First-principles data

TaSiC2 (space group P3m1) by LDA => density of electronic states g(E) within roughly 0.4 eV on either side of the Fermi level 0.345 states/eV per atom
In3Cu5O4 (space group C2/m, no. 12) by PBEsol+D3(BJ) => density of electronic states g(E) within roughly 0.4 eV on either side of the Fermi level 0.247 states/eV per atom
HfCSi2Te8 (space group P3m1, no. 156) by r2SCAN => density of electronic states g(E) within roughly 0.4 eV on either side of the Fermi level 0.606 states/eV per atom
CoPtSi4 (space group R-3m, no. 166) by r2SCAN => density of electronic states g(E) within roughly 0.4 eV on either side of the Fermi level 0.206 states/eV per atom
Co5Ni2SiGe3 (space group P-6m2) by WC => density of electronic states g(E) within roughly 0.4 eV on either side of the Fermi level 0.866 states/eV per atom, spin polarization near EF -26.69 %, largest local magnetic moment (spin contribution) 0.930 μ_B
Ga2NAs (space group P3m1) by LDA => density of electronic states g(E) within roughly 0.4 eV on either side of the Fermi level 0.106 states/eV per atom
HfTa2C3 (space group I4/mmm, no. 139) by PBEsol => density of electronic states g(E) within roughly 0.4 eV on either side of the Fermi level 0.284 states/eV per atom
AlB2Sb2P (space group P3m1, no. 156) by PW91 => density of electronic states g(E) within roughly 0.4 eV on either side of the Fermi level 0.218 states/eV per atom
TaWN2 (space group P-6, no. 174) by rev-vdW-DF2 => density of electronic states g(E) within roughly 0.4 eV on either side of the Fermi level 0.471 states/eV per atom
CuNi2O4 (space group Fd-3m, no. 227) by WC (remark: doubtful) => density of electronic states g(E) within roughly 0.4 eV on either side of the Fermi level 0.541 states/eV per atom, spin polarization near EF 49.42 %
CuZnO2 (space group P-4m2, no. 115) by revPBE => density of electronic states g(E) within roughly 0.4 eV on either side of the Fermi level 0.635 states/eV per atom, spin polarization near EF -49.89 %, largest local magnetic moment (spin contribution) 0.525 μ_B
Co4B3 (space group C2/c, no. 15) by LDA => density of electronic states g(E) within roughly 0.4 eV on either side of the Fermi level 1.023 states/eV per atom, spin polarization near EF -8.99 %, largest local magnetic moment (spin contribution) 0.133 μ_B